| compound | system | functional | result |
|---|---|---|---|
| polar orthorhombic HfO2 (space group Pca2_1) with 3.12% of the cations replaced by Sc and 3.12% by Nb | stress-free, one quasi-random Hf30ScNbO64 cell | r2SCAN+rVV10 | volume per cation site 33.02 Å³; mean polar displacement of the anions from their fluorite sites 0.286 Å |
| wurtzite GaN with Mg on 16.7% of the cation sites and Zr on 16.7% of the cation sites | stress-free, one quasi-random Ga32Mg8Zr8N48 cell, uniform polarization reversal through the layered hexagonal structure | r2SCAN+rVV10 | volume per cation site (at the transition state) 23.44 Å³; c/a ratio (at the transition state) 1.340; calculated band gap (at the transition state) 1.7 eV |